Calculated properties

Formula; Symmetry; Method; Remark; r2SCAN electron-phonon coupling constant λ at a doping of 0.1 electrons per atom; Logarithmic average phonon frequency ω_log at a doping of 0.1 electrons per atom in r2SCAN [meV]; Anisotropic Tc at a doping of 0.1 electrons per atom (r2SCAN) [K]; r2SCAN-calculated critical temperature for superconductivity at an electron doping level of 0.1 per atom [K]
ZB AsIn; -; r²SCAN; -; 0.47; 7.4; 0.7; 0.6
Ga2GeTe; I-42d; r²SCAN; the doped crystal may be unstable; 0.72; 9.6; 3.9; 3.8
AsLaP₄; P2₁/m, No. 11; r²SCAN; -; 0.37; 19.0; 0.5; 0.5
P₅Pr; P2₁/m, No. 11; r²SCAN; -; 0.38; 20.2; 0.6; 0.6
Dy₃GaS₆; Cmc2₁, No. 36; r²SCAN; -; 0.58; 14.6; 3.3; 3.2
GaIn₃Sb₄; P4̄3m, No. 215; r²SCAN; -; 0.73; 5.3; 2.2; 2.1
SSc₂Se₂; C2/m, No. 12; r²SCAN; -; 0.21; 20.6; 0.0; 0.0
CaLiSb; Pnma, No. 62; r²SCAN; -; 0.23; 16.7; 0.0; 0.0